DFT results

[GAM] ordered Hg0.25Mg0.75S (R3m): cell volume per atom = 24 Å³ per atom
[r2SCAN meta-GGA] ordered ZnInAsSe0.5S0.5 (Pm), +3.38% [100]/[010] shear strain: theoretical lowest direct band-gap energy E_dir = 0.494 eV
[DFT-LDA] AlAg2Ti (Fm-3m): formation energy = -0.2 eV per atom
[rVV10] TaZrHfSe6 (Cm): lowest q = 0 optical phonon frequency ν_opt (minus sign if imaginary) = 50.85 cm⁻¹
[HSE06 hybrid DFT] Be2AlGaSi2N6 (P1): formation energy = -1.2 eV per atom
[DFT (PBEsol)] Gd2S2Te (I4/mmm): formation energy = -1.7 eV per atom
[DFT (PBEsol)] In2Sc2YN5 (I4/mmm): theoretical lowest direct band-gap energy E_dir = 0.428 eV
[PET-OMAD-S (machine-learned potential)] Ba2CdAs2 (Ibam) (remark: without LO-TO splitting): ω_max(Γ) = 178 cm⁻¹
[DFT (PBEsol)] AlVIr2 (Fm-3m): ρ_calc = 14.04 g cm⁻³, average nearest-neighbor distance = 2.609 Å, length of lattice vector a = 6.025 Å, mean distance d_avg of the 8 nearest atoms from the Ir site = 2.609 Å
[r2SCAN meta-GGA] Pd4FeMn3 (P2/m), under biaxial strain of +0.5% in the (001) plane: average DOS within approximately ±0.2 eV of the Fermi level = 0.491 states/eV per atom, spin polarisation in the vicinity of the Fermi level = -52.71 %, maximum spin magnetic moment on a single atom = 4.065 Bohr magnetons
[mBEEF] B5PAs2Sb2 (Imm2): theoretical energy gap = 0.7 eV
[vdW-DF-cx] Au2Ta (Immm): theoretical energy gap = 0.0 eV
[evGW@r2SCAN] molybdenum disulphide (P-6m2): theoretical lowest direct band-gap energy E_dir = 2.381 eV, median ħω of optical transitions = 4.984 eV
[DFT (PBEsol)] epsilon-Fe2N-type tungsten semicarbide, uniaxially strained by -0.8% along [0001]: average DOS within approximately ±0.2 eV of the Fermi level = 0.563 states/eV per atom, strain energy E_s = 0.908 meV/atom, σ (uniaxial, tension positive) = -2.846 GPa
[DFT (PBEsol)] Cd4AuPt3 (P4/mmm): formation energy = -0.3 eV per atom
[HSE06 hybrid DFT] BiLaO2 (R-3m): theoretical energy gap = 0.0 eV